## PtRhRu2 (space group P4mm, #99), (110) facet, 3.8-Å-thick slab
r2SCAN results
surface energy: 2.70 J/m²

## Ga8Te3Se5 (space group Cm, #8), neutral Se vacancy (site 3 of 5), 32-atom supercell
r2SCAN+D3(BJ) results
mean outward shift of the defect site's first shell of neighbours: -0.122 Å
largest shift of a host atom: 0.602 Å

## AlGaIrCa (space group R3m, #160), (11-20) facet, 12.8-Å-thick slab
vdW-DF-cx results
density of states within about 0.2 eV of the Fermi level: 0.458 states/eV per atom

## Ag2Al2SSe3 (space group C2), (100) surface, 10.8 Å film
HSE06 results
mean distance to the nearest neighbour: 2.356 Å
distance between the film's outermost nuclei: 11.30 Å
shortest distance between two atoms: 2.238 Å

## In2Ta3Se6 (space group R32, #155), (10-11) facet, 15.1-Å-thick slab
vdW-DF3-opt1 results
work function: 4.27 eV

## AlGa3Cu4O8 (space group P2/m, #10), substitutional Ag impurity at the Cu site (site 1 of 2), 1-in-8 replacement
r2SCAN results
substitution energy: 0.58 eV

## MgNiSi3 (space group I4mm), neutral Si vacancy (5-fold site), 25-atom cell
PBEsol+DMFT results
largest lasting moment of a d shell in the paramagnet: 0.020 μB
largest instantaneous moment of a d shell: 0.930 μB

## Ga6P5Sb (space group Cm, #8), substitutional Pb impurity at the Ga site (site 1 of 4), 1-in-18 replacement
r2SCAN results
lattice constant a: 6.843 Å
lattice constant b: 11.83 Å
lattice constant c: 6.906 Å
mean distance from the doped site to its 4 nearest neighbours: 2.676 Å
change in volume per atom: 1.992 %

## PdNa2O3 (space group C2/m, #12), substitutional Ca impurity at the Na site (site 2 of 3), 1-in-12 replacement
SOGGA results
substitution energy: -2.55 eV

## Ru2Ni6SiGe3 (space group Pm)
PET-OMat-S (machine-learned potential) results
bulk modulus: 186 GPa

## RhMnHf2 (space group P4/mmm, #123), (110) facet, 4.5-Å-thick slab
PBEsol+SOC results
magnetic moment: 0.46 μB per atom

## AgW6 (space group C2/m, #12)
PET-OMat-S (machine-learned potential) results
remark: without LO-TO splitting
highest zone-center phonon: 199 cm⁻¹